DFT results

formula & space group & system & functional & remark & result & measured \\
\hline
CaCuAl & P-62m & - & SCAN & - & density of states within about 0.2 eV of the Fermi level 0.517 states/eV per atom & - \\
YRu2Zn2C & P4/mmm & - & WC & - & density of states within about 0.2 eV of the Fermi level 0.468 states/eV per atom & - \\
W2MoGeC4 & P3m1 & - & AM05 & - & density of states within about 0.2 eV of the Fermi level 0.523 states/eV per atom & - \\
Lu2Zr2Ag & I4/mmm & on the lattice of Sc2Zr2Ag & rev-vdW-DF2 & - & density of states within about 0.2 eV of the Fermi level 1.115 states/eV per atom & - \\
BaSrCuAs2 & Cmc21 & +4.5% shear strain between [001] and [010] & DFT-LDA & - & density of states within about 0.2 eV of the Fermi level 0.591 states/eV per atom; energy relative to the unstrained cell 3.243 meV/atom; shear stress 0.897 GPa & - \\
SrNi2As2 & I4/mmm & +3% biaxial strain in the (100) plane & OFR2 & - & density of states within about 0.2 eV of the Fermi level 0.641 states/eV per atom; energy relative to the unstrained cell 12.96 meV/atom; mean in-plane stress, positive in tension 3.956 GPa & - \\
TaAu3 & P-6m2 & - & DFT-LDA & - & density of states within about 0.2 eV of the Fermi level 0.460 states/eV per atom; mean Fermi velocity 6.076 10⁵ m/s & - \\
ZrNbV4 & F-43m & - & vdW-DF3-opt2 & - & density of states within about 0.2 eV of the Fermi level 1.686 states/eV per atom & - \\
LaIr2Zn2 & I4/mmm & - & WC & - & density of states within about 0.2 eV of the Fermi level 0.438 states/eV per atom & - \\
In4HgSeTe2 & P2/m & at 4 GPa & HSEsol & doubtful: differences from other cells or methods may come from unequal k-meshes, smearings or other settings & density of states within about 0.2 eV of the Fermi level 0.316 states/eV per atom & - \\
PtAl4Si & R-3m & - & r2SCAN meta-GGA & - & density of states within about 0.2 eV of the Fermi level 0.283 states/eV per atom & - \\
antiperovskite Mn3ZnN & - & - & DFT (PBEsol) & - & density of states within about 0.2 eV of the Fermi level 0.779 states/eV per atom; spin polarisation near the Fermi level -16.04 %; largest spin moment on one atom 1.191 μB & ordered moment = 1 μB (cubic, for Mn, 4.2 K, Mn II site) \\
MgTi2Ir & Fm-3m & - & AM05+SOC & - & density of states within about 0.2 eV of the Fermi level 1.023 states/eV per atom; mean Fermi velocity 2.015 10⁵ m/s & - \\
W4VRu & P4/mmm & - & DFT-LDA & - & density of states within about 0.2 eV of the Fermi level 0.933 states/eV per atom & - \\
HfZrPtTe6 & P3m1 & - & r2SCAN+rVV10 & - & density of states within about 0.2 eV of the Fermi level 0.237 states/eV per atom & - \\
ScAgZnSn & Pmmm & - & r2SCAN meta-GGA & - & density of states within about 0.2 eV of the Fermi level 0.460 states/eV per atom; mean Fermi velocity 6.510 10⁵ m/s; Drude plasma energy (mean over directions) 5.660 eV; resistivity times mean free path, ρλ (mean over directions) 11.59 10⁻¹⁶ Ω m² & - \\
ScCu4In & F-43m & - & HSE03 & - & density of states within about 0.2 eV of the Fermi level 0.082 states/eV per atom & - \\
Ti4NiCu3 & P4mm & - & r2SCAN meta-GGA & - & density of states within about 0.2 eV of the Fermi level 0.609 states/eV per atom & - \\
Ca2AlN4 & I4/mmm & on the lattice of Ca2AlO4 & HSE06 hybrid DFT & - & density of states within about 0.2 eV of the Fermi level 0.546 states/eV per atom & - \\
Mn2Mo & I4/mmm & - & r2SCAN+SOC & doubtful & density of states within about 0.2 eV of the Fermi level 0.919 states/eV per atom; largest spin moment on one atom 3.264 μB; largest orbital moment on one atom, in size 0.008 μB & - \\
half-Heusler MgPdSb & - & - & WC & - & density of states within about 0.2 eV of the Fermi level 0.415 states/eV per atom; mean Fermi velocity 8.099 10⁵ m/s & - \\
rhombohedral perovskite LaCuO3 & - & -1.2% uniaxial strain along [11-20] & OFR2 & - & density of states within about 0.2 eV of the Fermi level 0.269 states/eV per atom & - \\
RhTeS2 & C2/m & +1.6% biaxial strain in the (001) plane & HSE06 hybrid DFT & - & density of states within about 0.2 eV of the Fermi level 0.262 states/eV per atom; mean Fermi velocity 6.813 10⁵ m/s & - \\
TaMo3CN & Imm2 & - & DFT (PBEsol) & - & density of states within about 0.2 eV of the Fermi level 0.404 states/eV per atom; shear modulus (Hill average) 166.7 GPa; Young's modulus (Hill average) 419.9 GPa; Drude plasma energy (mean over directions) 3.908 eV; resistivity times mean free path, ρλ (mean over directions) 14.66 10⁻¹⁶ Ω m²; Poisson's ratio (Hill average) 0.260 & - \\